Simulation summary

orthorhombic AgCuSn2 [Pnnm] was studied in PBE, where its density ρ equals 7.877 g/cm^3, its average nearest-neighbor distance ⟨dNN⟩ equals 2.720 Å, its a equals 5.349 Å, its cell parameter along the b axis equals 7.368 Å, its lattice parameter c equals 4.373 Å and its average distance from the Ag site to its 8 nearest neighbors equals 2.803 Å.

Within PBEsol, hexagonal ordered Ge0.5Si0.5O2 [P6_3mc] is found to have an a of 5.475 Å, a lattice parameter c of 8.935 Å, a density ρ of 2.359 g/cm^3, an average nearest-neighbor distance ⟨dNN⟩ of 1.638 Å, a shortest Ge–neighbor distance in the first coordination shell of 1.733 Å and a longest Ge bond length in the first coordination shell of 1.733 Å.